Simulation summary

Calculations on μ-Nb₇Fe₆ with r²SCAN (remark: doubtful: it includes the strain energy of another functional's geometry) yield a formation energy per atom of 0.07 eV atom⁻¹.
Calculations on Zr3Ti3WN7 [Cm] with r²SCAN (remark: doubtful: it includes the strain energy of another functional's geometry) yield a formation energy per atom of -1.64 eV atom⁻¹.
With r²SCAN, we obtain for BaCaHf₂O₆ [I4̄2m] a formation energy per atom of -3.60 eV atom⁻¹.
Calculations on SnCO₄ [P2₁] with PBE+D3 yield a formation energy per atom of -1.10 eV atom⁻¹.
With MACE-MPA-0+D3(BJ) (machine-learned potential), we obtain for Mg2PBr [P-6m2] a formation energy per atom of -0.81 eV atom⁻¹.
With SCAN, we obtain for ZrTaSi4 [F222] (remark: doubtful: it includes the strain energy of another functional's geometry) a formation energy per atom of -0.45 eV atom⁻¹.
With PBE, we obtain for Fe₂Pt₃PdNi₂ [Pmm2] a formation energy per atom of -0.16 eV atom⁻¹.
Calculations on Sn₃P₄ [P6₃/m] with PBE yield a formation energy per atom of 0.24 eV atom⁻¹.
Calculations on Ru₅Ni₃Ge₄ [Pmm2] with SevenNet-l3i5 (machine-learned potential) yield a formation energy per atom of -0.17 eV atom⁻¹.
With PBEsol, we obtain for FeCoPtMn [Pmmm] (remark: not the ground state) a formation energy per atom of -0.02 eV atom⁻¹.
Calculations on a two-dimensional (2D) nanosheet of W₂VS₄Se₂ with RPBE yield a formation energy per atom of -0.71 eV atom⁻¹.
With PBE, we obtain for NaYSe₂ [R3̄m] a formation energy per atom of -1.72 eV atom⁻¹.
Calculations on 24R-SiC with MACE-MPA-0+D3(BJ) (machine-learned potential) yield a formation energy per atom of -0.32 eV atom⁻¹. Measurements on SiC (phase not stated) find a formation enthalpy of -15 kcal/mol (298 K).
With PET-OMat-S (machine-learned potential), we obtain for GaAlN2 [C2] a formation energy per atom of -0.79 eV atom⁻¹.
Calculations on Ti₂Mo₂VN₅ [I4mm] with PET-OMat-S (machine-learned potential) yield a formation energy per atom of -1.00 eV atom⁻¹.
With PBEsol, we obtain for GaAlPSb [P3m1] a formation energy per atom of -0.17 eV atom⁻¹.
With MACE-MPA-0 (machine-learned potential), we obtain for NiAl₂ [Cmcm] a formation energy per atom of -0.36 eV atom⁻¹.
With MACE-MPA-0 (machine-learned potential), we obtain for HgAl5 [P2/m] a formation energy per atom of 0.10 eV atom⁻¹.
With AM05, we obtain for ZrTaNb₂N₄ [P6̄m2] (remark: doubtful: it includes the strain energy of another functional's geometry) a formation energy per atom of -1.36 eV atom⁻¹.
With PET-OMat-S (machine-learned potential), we obtain for ScTaFe₄ [P6₃mc] a formation energy per atom of -0.21 eV atom⁻¹.
With rev-vdW-DF2, we obtain for Au₂In [P6₃/mmc] a formation energy per atom of -0.09 eV atom⁻¹.
With PBE, we obtain for Pb₂ZrHfO₆ [Fm3̄m] a formation energy per atom of -2.51 eV atom⁻¹.
With LDA, we obtain for InGaS2 [P-6m2] a formation energy per atom of -0.74 eV atom⁻¹.
Calculations on MoWN₂ [P3m1] with r²SCAN yield a formation energy per atom of -0.38 eV atom⁻¹.
With SevenNet-0 (machine-learned potential), we obtain for HfSi5N8 [Pm] a formation energy per atom of -1.11 eV atom⁻¹.
With PBE, we obtain for TiSn₄S₉Se [P3m1] (remark: doubtful: it includes the strain energy of another functional's geometry) a formation energy per atom of -0.47 eV atom⁻¹.
Calculations on WTiSi₂ [P6̄m2] with PET-MAD-S 1.6 (machine-learned potential) (remark: doubtful: it relaxed to a cell whose proportions differ from the given one's by over 8%) yield a formation energy per atom of -0.25 eV atom⁻¹.
Calculations on CoCu [P6̄m2] with PBEsol yield a formation energy per atom of 0.16 eV atom⁻¹.
Calculations on Ag2ZnO2 [P21/c] with PW91 (remark: doubtful: it includes the strain energy of another functional's geometry) yield a formation energy per atom of -0.54 eV atom⁻¹.
Calculations on manganotapiolite (MnTa₂O₆) with r²SCAN (remark: doubtful: it includes the strain energy of another functional's geometry) yield a formation energy per atom of -2.86 eV atom⁻¹.
With TPSS, we obtain for Sr₃HfTi₂O₉ [P4/mmm] (remark: doubtful: it includes the strain energy of another functional's geometry) a formation energy per atom of -3.27 eV atom⁻¹.
Calculations on PtCoSi4 [R-3m] with MACE-MPA-0 (machine-learned potential) yield a formation energy per atom of -0.46 eV atom⁻¹.